First-principles data

compound, space group, system, method, result
Ba2Ga3Si (barium gallium silicide), No. 187, -, r2SCAN, average volume per atom 27.8 Å3/atom
Rb2AgI, R-3m, -, r2SCAN+rVV10, formation enthalpy -0.70 eV per atom
K2Fe5S6, F222, -, r2SCAN, average volume per atom 22.6 Å3/atom
W2Ru5SnB2 (tungsten ruthenium tin boride), No. 65, -, PBE, modulus of rigidity (G) 86 GPa; Young's modulus 231 GPa
BaErAgSe3 (barium erbium silver selenide), No. 63, -, r2SCAN, decomposition energy for Se(s) loss 0.63 eV per Se atom; mass of selenium liberated in step 1 relative to initial sample mass 6.1 %
Rb2CuInBr6, Fm-3m, -, HSEsol, formation enthalpy -1.23 eV per atom
RbAsF6 (rubidium hexafluoroarsenate(V)), No. 148, -, HSE06, computed lowest direct bandgap 8.35 eV
Li5Hg2As3Se12, No. 82, -, r2SCAN, average volume per atom 25.3 Å3/atom
Li3CrO4 (lithium chromate(V)), No. 121, bands: r2scan, r2SCAN, energy width W of the d bands nearest the Fermi level 0.37 eV; dominant hopping parameter t for the frontier d bands 0.066 eV; variation in orbital energy among the frontier d orbitals 0.05 eV
PON (phosphoryl nitride), No. 24, -, optB86b-vdW, average volume per atom 12.3 Å3/atom
PH5Cl4, No. 8, -, r2SCAN+D4, formation enthalpy -0.52 eV per atom
Na3NbO4, Fmm2, -, r2SCAN, formation enthalpy -2.35 eV per atom
ordered MgSe0.2S0.8, No. 87, -, r2SCANh, computed band gap 3.83 eV
Sr3Co2O8 (strontium cobalt oxide), No. 166, -, r2SCAN+U, formation enthalpy -1.86 eV per atom
CrReB (chromium rhenium boride), No. 127, -, r2SCAN, net spin moment 0.00 μB/atom
RbCu3O2 (rubidium copper oxide), No. 15, -, r2SCAN, computed dE_g/d ln V -0.73 eV; bandgap shift per unit pressure 54.3 meV per GPa; computed dE_g^dir/d ln V -0.73 eV